First-principles data

Mg4Si3GeN8 (space group P1) | GGA-PBEsol | ΔH_f -1.1 eV per atom
InAgPdCo (space group Pmmm), +4.5% [001]/[010] shear strain | vdW-DF-C09 (remark: doubtful: it relaxed to a cell whose proportions differ from the given one's by over 8%) | magnetic moment per atom 0.3 μ_B/atom
SrO₄ (space group P2/m) | TM | ΔH_f -1.1 eV per atom
HfIn2Ga (space group I-4m2) | r²SCAN | lowest q = 0 optical phonon frequency ν_opt (minus sign if imaginary) 58.58 cm-1
Zn₇S₄Se₃ (space group R3m) | B3LYP | calculated smallest valence-to-conduction band gap at the same k-point 2.854 eV
Al₃Ga₂InP₆ (space group P3m1) | GGA-PBEsol (remark: doubtful) | effective mass of electrons 0.19 m0
SiSe₂ (space group I4̄2d) | PBEsol+D3(BJ) | ΔH_f -0.4 eV per atom [experimental value: SiSe2 (phase not stated): formation enthalpy = -177.6 kJ/mol (single crystal, 298.15 K, fluorine combustion calorimetry)]
Ba3CaTe4 (space group Cmmm), +2% biaxial strain in the (001) plane | GGA-PBEsol (remark: without LO-TO splitting) | highest optical phonon frequency at Γ 154 cm-1
Cu3CdZn2S6 (space group P3m1) | LDA (remark: doubtful: it includes the strain energy of another functional's geometry) | ΔH_f -0.5 eV per atom
ordered BaMg₀.₅Cd₀.₅ZnAu₂ (space group C222) | MACE-MPA-0 (machine-learned potential) | G_VRH 16.44 GPa | Young's modulus E in the Hill approximation 44.22 GPa | max. Γ phonon freq. (computed cell) 215.0 cm-1 | E_mix (ref. BaMgAu₂Zn and BaCdAu₂Zn, both I4̄m2) -3.490 meV per atom | Poisson's ratio (Hill) 0.345 | longitudinal wave velocity of the polycrystalline aggregate 2.796 km s⁻¹
HfSnGe₂O₇ (space group C2) | r²SCAN+D3(BJ)-ATM | average ε_∞ 4.147 | polarization-averaged long-wavelength refractive index 2.036
ordered Mg₀.₅Zn₀.₅Se₀.₂₅Te₀.₇₅ (space group Cm) | r²SCAN+D3(BJ)-ATM | reciprocal of the direction-averaged inverse hole effective mass 0.362 m0
CuRh₂Ir₂ (space group Cm), at 10 GPa | r²SCAN+SOC | mean density of states in a window of roughly ±0.2 eV centred on E_F 0.921 states/eV per atom
HfSnSi₂O₈ (space group Cmmm) | r²SCAN+rVV10 | ΔH_f -2.7 eV per atom
ordered Mg₀.₅Cd₀.₅SiP₂ (space group I4̄) | HSE (remark: doubtful: it includes the strain energy of another functional's geometry) | E_mix (ref. CdSiP₂ and MgSiP₂, both I4̄2d) -2.370 meV per atom
ordered GeS₀.₂Se₀.₄Te₀.₄ (space group Cm) | LDA (remark: doubtful: it relaxed to a cell whose proportions differ from the given one's by over 8%) | reciprocal of the direction-averaged inverse hole effective mass 0.077 m0
AuPtIrMn (space group Pmmm), same cell size and shape as TiIrPtAu | LDA | mean density of states in a window of roughly ±0.2 eV centred on E_F 1.003 states/eV per atom | avg. Fermi velocity v_F 3.183 10⁵ m/s | electron spin polarization in an energy window around E_F 38.28 % | maximum spin magnetic moment on a single atom 3.390 μ_B
CdAt3 (space group C2) | PET-MAD-S 1.6 (machine-learned potential) | ΔH_f -0.6 eV per atom
Mg4GeS5 (space group I4) | GGA-PBEsol (remark: without LO-TO splitting) | highest optical phonon frequency at Γ 290 cm-1
AuCaF₅ (space group P1̄), (001) biaxial strain, ε = -0.5% | r²SCAN | mean atomic volume 17 A^3/atom
ordered PbZnS₁.₅Se₀.₅ (space group P3m1) | r²SCAN | mean atomic volume 27 A^3/atom
GaNaGeSe₄ (space group I4̄) | r²SCAN | reciprocal of the direction-averaged inverse hole effective mass 0.768 m0 | max. Γ phonon freq. (computed cell) 283.6 cm-1
TlGeSbCl₆ (space group P312) | revTPSS | ΔH_f -0.9 eV per atom
AuAgCl₄ (space group C2/c), (001) biaxial strain, ε = +2% | rVV10 (remark: without LO-TO splitting) | highest optical phonon frequency at Γ 319 cm-1